crystal	system	theory	remark	core-level C 1s binding-energy shift (relative to C bonded to H, 2 C and Hf in gaseous Hf(MeCp)2Me(OMe), 1.42, 1.42 and 2.50 Å from its heavy neighbours) [eV]
α-cristobalite SiO2(101) with 4.9 Q³ silanols/nm²	C atom (in C13H17HfO4; bonded to H, O and 2 C) of the adsorbed product of the step O-Hf(MeCp)2(OMe)* + O3 → O-Hf(MeCp)(OMe)(MeCpO3)* (earlier: Hf(MeCp)2Me(OMe) binds at O-H and loses Me as CH4), adsorption density 0.61 nm⁻²	PBEsol ΔSCF on r2SCAN+rVV10 geometries	not checked against measurements; the product may have lower forms	1.95